Computed values

According to DFT (r2SCAN), Cl trapped at a vacancy of Zr in ZrSi2 (space group Cmcm) (remark: not checked against measurements) has a log10 of the vacancy concentration per host atom required to trap 50% of the Cl at 100 °C of -31.0, a log10 of the vacancy concentration per host atom required to trap 50% of the Cl at 400 °C of -17.3 and a log10 of the vacancy concentration per host atom required to trap 50% of the Cl at 800 °C of -11.0.
At the PBEsol on rescaled r2SCAN geometries level, Cl trapped at a vacancy of Ta in Ta2AlC (space group P6_3/mmc) (remark: not checked against measurements) shows a log10 of the vacancy concentration per host atom required to trap 50% of the Cl at 100 °C of -22.2, a log10 of the vacancy concentration per host atom required to trap 50% of the Cl at 400 °C of -12.7 and a log10 of the vacancy concentration per host atom required to trap 50% of the Cl at 800 °C of -8.3.